Calculated properties

crystal	space group	functional	Debye temperature from elastic wave velocities [K]
SrAg2PbGe	Imm2	GGA-PBEsol	207.0
LaTaO₄	Cmc2₁	GGA-PBEsol	416.4
RbVOCl₄	C2	SOGGA	147.6
NbCu	P4/mmm	r²SCAN	340.0
CsRbK₂ZnP₂	R3m	GGA-PBEsol	158.9
SrCd₂F₆	P3̄1m	SOGGA	260.1
MgZn3Te3Se	Amm2	SevenNet-l3i5 (machine-learned potential)	208.9
CaIn₃	Pm3̄m	GGA-PBEsol	223.8
Hf₂CGe	R3m	GGA-PBEsol	391.8
ordered Cs₀.₇₅Li₀.₂₅Br	Pm3̄m	GGA-PBEsol	126.3
InAlPAs	R3m	GGA-PBEsol	329.8
CrSn₂	I4/mmm	optB88-vdW	318.3